rev-vdW-DF2 run on tetragonal InZn3Ag4Sr2 in P-4m2, Zn(Ag)⁰ (site 2 of 3), 30-atom simulation cell, with respect to the elemental phases (remark: doubtful: it includes the strain energy of another functional's geometry) finished: formation energy E_f = 0.0 eV
HSE06 run on V4Ru4Ir5 in I4/m finished: D(E) averaged from about 0.4 eV below to about 0.4 eV above E_F = 0.568 states/eV per atom
LDA run on monoclinic Hg3PI3 in Pm, Tl(Hg) (2-fold site), substitution level 1/12 (remark: doubtful: the moment doesn't fit the electron count, so bands are partly filled on this k-mesh) finished: total spin moment m_s of the cell = 0.751 μB, largest atomic spin magnetic moment = 0.305 μB
HSE06 run on rhombohedral BiTlNaRb in R3m finished: theoretical energy band gap = 0.7 eV
HSE06 run on Mg4CuGa in I422, Cd substituting for Mg, 1 in 16 finished: D(E) averaged from about 0.4 eV below to about 0.4 eV above E_F = 0.324 states/eV per atom
PET-OMat-S (machine-learned potential) run on tetragonal PtCo2V in P4/mmm, v(Co)⁰, 32-atom simulation cell, with respect to the elemental phases finished: formation energy E_f = 1.8 eV
r2SCAN+SOC run on orthorhombic MoZrSi in Pnma, (010) face, 5.2 Å slab finished: vacuum work function = 4.0 eV
MVS run on tetragonal Cr3B2 in P4/mbm, V(B)⁰, supercell size: 30 atoms finished: D(E) averaged from about 0.4 eV below to about 0.4 eV above E_F = 0.804 states/eV per atom
r2SCAN run on tetragonal ordered Sr0.8Ca0.2Te in I4/mmm finished: length of lattice vector a = 4.703 Å, length of lattice vector c = 33.19 Å
r2SCAN+D3(BJ) run on monoclinic HgCd2Te3 in Cc, (010) face, 20.7 Å slab finished: surface energy σ = 0.3 J/m²
BEEF-vdW run on Y4Sc3InN8 in P2/m, neutral Sc vacancy (site 1 of 2), 32-atom cell (remark: doubtful: the moment doesn't fit the electron count, so bands are partly filled on this k-mesh) finished: total spin moment m_s of the cell = 2.769 μB, largest atomic spin magnetic moment = 0.265 μB
r2SCAN run on monoclinic PtNiCo8Ir4 in C2 finished: ρ = 14.19 g/cm³, average nearest-neighbor distance = 2.552 Å, length of lattice vector a = 4.471 Å, unit cell dimension b = 18.33 Å, length of lattice vector c = 4.471 Å, lattice parameter β (conventional cell) = 107.4 deg
r2SCAN run on rhombohedral Sn2LiNaBr6 in R3, Ga(Sn) (site 1 of 2), substitution level 1/6 finished: total spin moment m_s of the cell = 1 μB, largest atomic spin magnetic moment = 0.351 μB
PBEsol run on trigonal NbS in P-3m1, Sc(Nb), substitution level 1/18 finished: ΔE_sub = -1.8 eV
LDA run on Ti4Nb3Pt2 in P-3m1, (0001) surface, 8.4 Å film (remark: doubtful: it includes the strain energy of another functional's geometry) finished: surface energy σ = 3.9 J/m²
PBEsol run on monoclinic Mo2Hf2C3 in C2/m, (110) face, 9.0 Å slab finished: surface energy σ = 3.1 J/m²
HLE16 run on beta-AlLiH4, (001) face, 13.0 Å slab finished: electron affinity χ = 2.5 eV
r2SCAN+SOC run on rhombohedral Ni2VSi3 in R3m, As(Si) (site 2 of 3), substitution level 1/12 finished: ΔE_sub = 0.8 eV
r2SCAN run on rhombohedral Ag3TeSe3Br in R3m finished: theoretical energy band gap = 1.0 eV
HSE06 run on tetragonal BeCN2 in I-4m2, (100) face, 11.8 Å slab finished: ionisation energy = 6.9 eV
r2SCAN run on rhombohedral Sn2Pb2MgS5 in R3m, (11-20) face, 4.0 Å slab finished: electron affinity χ = 2.9 eV
PBEsol run on La3In5 in Cmcm finished: D(E) averaged from about 0.4 eV below to about 0.4 eV above E_F = 0.777 states/eV per atom, G_Hill = 18.38 GPa, VRH-averaged elastic modulus E = 49.74 GPa, Poisson's ratio ν_H in the Hill approximation = 0.353
r2SCAN run on orthorhombic Pt3TaTi2 in Imma, Mn(Ti) (next to 8 Pt, 2 Ta and 2 Ti), substitution level 1/12 (remark: doubtful: the cells may be in different spin or electronic states, so their differences needn't come from the stated change) finished: length of lattice vector a = 3.969 Å, unit cell dimension b = 7.907 Å, length of lattice vector c = 11.90 Å, average distance from the dopant site to its 12 nearest neighbors = 2.799 Å, relative change in volume per atom = 0.018 %
r2SCAN run on monoclinic Ir2Ca3B in C2/c, (100) face, 13.4 Å slab finished: vacuum work function = 3.0 eV
HSE06 run on monoclinic Sn2NiCu2Au in C2/m, (100) face, 6.5 Å slab finished: vacuum work function = 4.4 eV
HISS run on monoclinic Bi2LaLi2Na in C2/m finished: theoretical widest DOS gap near the Fermi level E_F = 0.575 eV, theoretical ε(lowest unoccupied) − ε(highest occupied) = 0.575 eV
HSE06 run on Cu5Ag4, (001)-oriented film, thickness ≈ 12 Å, indexed as {531} in the underlying cubic cell, Pt substituted for the outermost Ag finished: theoretical energy band gap = 0.0 eV
PBEsol run on orthorhombic RhRuMoW in Pmmm finished: D(E) averaged from about 0.4 eV below to about 0.4 eV above E_F = 0.777 states/eV per atom
HISS run on monoclinic EuI2, (001) face, 7.7 Å slab finished: theoretical energy band gap = 4.0 eV
Stillinger-Weber (force field) run on monoclinic HgCd4S2Se3 in Cm finished: G_Hill = 31.65 GPa, VRH-averaged elastic modulus E = 80.08 GPa, ω_max(Γ) of the simulation cell = 362.9 1/cm, energy of mixing ΔE_mix (reference states: Cd5S2Se3 and Hg5S2Se3, both in space group Cm) = -0.761 meV/atom, Poisson's ratio ν_H in the Hill approximation = 0.265, v_L (polycrystal) = 4.083 km/s
SCAN+rVV10 run on cubic AuIn3Ag12 in Im-3m (remark: doubtful: it includes the strain energy of another functional's geometry) finished: energy of mixing ΔE_mix (reference states: Ag3In and Ag3Au, both in space group Pm-3m) = -1.288 meV/atom
TPSS run on orthorhombic Ga3In3As2Sb4 in Pmm2, Si(Ga) (site 1 of 3), substitution level 1/6 finished: theoretical ε(lowest unoccupied) − ε(highest occupied) = 0.000 eV